Calculated properties

* adsorbed B2H6 on fluorinated monoclinic-phase HfO2(001) with a bridging F density of 7.6 nm⁻², associative (non-dissociative) adsorption at 0.95 nm⁻²: r2SCAN+rVV10 (remark: one of several forms of this termination; the surface is metastable, as it has a lower form; at best metastable, as a reacted form is lower in r2SCAN+rVV10) shortest H(adsorbate)-Hf(surface) bond length 2.25 Å, largest change in boron-hydrogen bond length on adsorption 0.020 Å